Computed values

* Zr substituting for Hf at the 180° domain wall on (100) in ferroelectric orthorhombic (Pca2_1) Hf₀.₅Zr₀.₅O₂, wall preserving the tetragonal pattern and polar-layer registry, alternating cation layers stacked along c, defect of charge 0 at (0, 0, 0) in the nonpolar parent cell, one per 51 Å² of wall: r2SCAN on r2SCAN+rVV10 geometries (remark: not checked against measurements; the fixed cell favours places midway through a step) binding energy to the wall (positive if they attract) 0.007 eV
* Y in place of Hf paired with a vacancy of O at the 180° domain wall on (010) in polar orthorhombic (Pca21) HfO2, with the tetragonal pattern kept and the polar layers in register, charge +1, defect at (0, 0, 0) and (0.25, -0.25, 0.25) of the non-polar parent's cell, 3-fold O site, one defect per 53 Å² of wall: r2SCAN+rVV10 (remark: not checked against measurements; the wall slides freely from some places; the wall is held partway through a step, so it depends on the defects' spacing; uncorrected for its images' field, which can attract the wall) binding energy to the wall (positive if they attract) 0.500 eV
* Ti-site Fe dopant–oxygen vacancy complex at the 180° (100) domain wall in tetragonal PbTiO₃, with a and b clamped to SrTiO3, charge +1, defect at (0.5, 0.5, 0.5) and (0, 0.5, 0.5) of the non-polar parent's cell, one defect per 65 Å² of wall: r2SCAN on r2SCAN+rVV10 geometries (remark: not checked against measurements; uncorrected for its images' field, which can attract the wall) binding energy to the wall (positive if they attract) 0.345 eV, size of its energy difference between the two domains 0.001 eV
* Al in place of Hf paired with a vacancy of O at the 180° domain wall on (010) in polar orthorhombic (Pca21) Hf0.5Zr0.5O2, with the tetragonal pattern reversed and the polar layers in register, which is locally Pbca, cations ordered in planes that alternate along c, charge +1, defect at (0, 0, 0) and (-0.25, -0.25, 0.25) of the non-polar parent's cell, 3-fold O site, one defect per 53 Å² of wall: PBEsol on r2SCAN+rVV10 geometries (remark: not checked against measurements; uncorrected for its images' field, which can attract the wall) binding energy to the wall (positive if they attract) 0.036 eV, size of its energy difference between the two domains 0.001 eV